Simulation summary

crystal  symmetry  system  theory  remark  result  experimental value
tetragonal Cs$_{2}$ZnSnTe$_{4}$  #121  (100) surface plane, thickness t = 9.0 Å  DFT-LDA  -  E$_{vac}$ − E$_{CBM}$ 4.03 eV  -
hexagonal ScHfN$_{2}$  #194  neutral N-site vacancy (VN), supercell of 32 atoms  vdW-DF  -  electronic DOS in a window of about ±0.4 eV centered on the Fermi energy 0.295 states/eV per atom  -
MgZr5In6  P-1  Ti substituting for Zr (next to 8 In, 1 Mg and 3 Zr), 1 in 10  r²SCAN  -  unit-cell parameter a 5.439 Å; b lattice parameter 6.247 Å; lattice parameter c 8.241 Å; ⟨d⟩ from the doped site to its 12 NNs 3.093 Å; ΔV/V (per-atom volumes) -1.103 %  -
hexagonal TiAuAl  #187  (11-20) surface plane, thickness t = 10.9 Å  HSE  -  workfunction 4.59 eV  -
ScAg3Zn2  P63/mmc  -  GGA-PBEsol  -  electronic DOS in a window of about ±0.4 eV centered on the Fermi energy 0.496 states/eV per atom  -
orthorhombic SnSi$_{13}$  #44  As on the Si site (AsSi) (site 1 of 7), 1-in-26 replacement  r2SCAN+SOC  doubtful: it includes the strain energy of another functional's geometry  substitution energy 0.49 eV  -
monoclinic InGaSe$_{3}$  #9  (010) surface plane, thickness t = 11.9 Å  r2SCAN+D3(BJ)-ATM  -  γ$_{surf}$ 0.45 J m⁻²  -
trigonal Li$_{2}$CuAs  #164  neutral Li-site vacancy (VLi) (site 2 of 2), 32-site supercell, all Δμ = 0 relative to the elemental phases  PET-MAD-S 1.6 (machine-learned potential)  -  defect formation energy 1.11 eV  -
cubic CoSeS  #198  (001) surface plane, thickness t = 11.1 Å  vdW-DF-cx  -  workfunction 4.65 eV  -
orthorhombic Rb$_{2}$PdCl$_{3}$I  #38  neutral Rb-site vacancy (VRb), supercell of 28 atoms  r²SCAN  -  average nearest-neighbor outward relaxation at the defect site 0.101 Å; maximum atomic displacement in the host lattice 0.458 Å  -
monoclinic K$_{3}$BAs$_{2}$  #15  S on the As site (SAs), 1-in-8 replacement  vdW-DF2  doubtful: the moment doesn't fit the electron count, so bands are partly filled on this k-mesh  total spin moment m$_{s}$ of the cell 0.889 μ_B; largest single-site spin moment (m$_{max}$) 0.192 μ_B  -
SrI2-type europium(II) iodide  -  (001) surface plane, thickness t = 8.1 Å  HSE  -  theoretical band gap 3.01 eV  -
wurtzite zinc telluride  #186  Fe on the Zn site (FeZn), 1-in-18 replacement  MACE-MPA-0 (machine-learned potential)  -  substitution energy 1.61 eV  -
orthorhombic Ru$_{3}$Rh$_{2}$CoAl$_{6}$  #71  (001) surface plane, thickness t = 12.5 Å  r²SCAN  -  electronic DOS in a window of about ±0.2 eV centered on the Fermi energy 0.397 states/eV per atom  -
monoclinic Sc$_{6}$As$_{4}$TeS  #12  -  r²SCAN  -  ΔH$_{f}$ -1.68 eV atom⁻¹  -
tetragonal YMnNiGe$_{2}$  #119  (100) surface plane, thickness t = 6.0 Å  HSE  -  electronic DOS in a window of about ±0.2 eV centered on the Fermi energy 0.344 states/eV per atom; largest single-site spin moment (m$_{max}$) 4.256 μ_B  -
monoclinic Co$_{3}$NiCu$_{10}$  #5  -  GGA-PBEsol  -  Co–neighbour distance averaged over the 12 closest atoms 2.497 Å; Ni–neighbour distance averaged over the 12 closest atoms 2.495 Å  -
CsGdCdSe3  Cmcm  neutral Cd vacancy, 36-atom cell  HSE  doubtful  theoretical largest energy gap near the Fermi level 2.212 eV; theoretical gap between the highest occupied and lowest unoccupied levels 0.169 eV; total spin moment m$_{s}$ of the cell 40 μ_B; largest single-site spin moment (m$_{max}$) 7.032 μ_B  undoped CsGdCdSe3 (Cmcm): band gap = 2.54 eV (single crystal, (001) face)
AlB2P2As  C2  (100) surface, 5.1 Å film  HSE12s+SOC  -  theoretical minimum direct energy gap 0.705 eV  -
tetragonal V$_{5}$Mo$_{4}$  #139  (110) surface plane, thickness t = 6.4 Å  optPBE-vdW  -  workfunction 4.87 eV  -
ScAlGe  Cmcm  -  sX-LDA  -  electronic DOS in a window of about ±0.2 eV centered on the Fermi energy 0.268 states/eV per atom  -
orthorhombic ordered Ge$_{2.5}$Si$_{1.5}$C  #44  (100) surface plane, thickness t = 7.2 Å  HSE  doubtful: it includes the strain energy of another functional's geometry  γ$_{surf}$ 1.15 J m⁻²  -
tetragonal LaCr$_{2}$P$_{2}$  #139  -  r²SCAN  doubtful; without LO-TO splitting  highest optical phonon frequency at Γ 378 1/cm  -
hexagonal CoPt$_{5}$  #189  (10-10) surface plane, thickness t = 16.4 Å  HISS  -  magnetic moment per atom 0.83 μB per atom  -
hexagonal Hf$_{2}$GeSb  #194  Bi on the Ge site (BiGe), 1-in-8 replacement  r²SCAN  -  substitution energy 1.55 eV  -
monoclinic Ag$_{2}$GaAl$_{6}$  #12  -  PET-MAD-S 1.6 (machine-learned potential)  doubtful  G$_{VRH}$ 30.63 GPa; aggregate Young's modulus Y (VRH) 82.84 GPa; VRH Poisson's ratio 0.352; longitudinal wave speed c$_{L}$ in a polycrystal 5.139 km s⁻¹; polycrystalline transverse sound velocity 2.453 km s⁻¹; elastic Debye temperature θ$_{D}$ 324.5 K  -
Zr4Co5RhNi6  Fmmm  -  GGA-PBEsol  -  ΔH$_{f}$ -0.36 eV atom⁻¹  -
Sr2CeO4  Pbam  -  r2SCAN+D3(BJ)  doubtful: it includes the strain energy of another functional's geometry  ΔH$_{f}$ -3.38 eV atom⁻¹  -
Pb5SnSSe5  P1  -  HSE  -  theoretical largest energy gap near the Fermi level 0.616 eV; theoretical gap between the highest occupied and lowest unoccupied levels 0.616 eV  -
tetragonal tungsten trioxide  #129  Li on the W site (LiW), 1-in-8 replacement  r²SCAN  doubtful: two programs disagree under PBEsol  theoretical largest energy gap near the Fermi level 0.781 eV  undoped WO3 (P21/c): band gap = 2.8 eV (approximate)
SnN2  Pa-3  (001) surface, 12.7 Å film  HSE  -  theoretical band gap 1.23 eV  -
orthorhombic HfPdGe  #62  -  r2SCAN+D3(BJ)+SOC  -  volume 16.5 Å³/atom  -